Simulation summary

Crystal  Space group  Method  Elastic Debye temperature θ_D [K]
ScSeF  Cmcm  PET-MAD-S 1.6 (machine-learned potential)  370.4